First-principles data

When the reaction Rh(acac)(CO)2(g) + 5/2 H2(g) → Rh(s) + 4 CO(g) + 3 CH4(g) (acac: acetylacetonate) is calculated with ωB97M(2) with measured sublimation enthalpies (remark: the same calculation in ωB97M-V missed its lab check), the enthalpy of reaction at 298 K is -0.10 eV.
We ran ωB97M-V with measured sublimation enthalpies on the reaction Ru(CH2CHCHCH2)(PhEt)(g) + 5 H2(g) → Ru(s) + PhEt(g) + 4 CH4(g) (PhEt: ethylbenzene) (remark: this method missed its lab check) and found that its enthalpy of reaction at 298 K is -5.56 eV.
We ran CCSD(T) with measured sublimation enthalpies on the reaction 4 MoOCl3(g) + 8 HCOOH(g) → Mo(s) + 3 MoCl4(g) + 8 CO2(g) + 4 H2(g) + 4 H2O(g) and found that its enthalpy of reaction at 298 K is -2.02 eV.
When the reaction Pt(CH3)2(CO)2(g) + SiH3CH3(g) → PtSi(s) + 2 CO(g) + 3/2 H2(g) + 3 CH3(g) is calculated with CCSD(T) with measured sublimation enthalpies and rev-vdW-DF2's formation energy of the solid, the enthalpy of reaction at 298 K is 3.60 eV.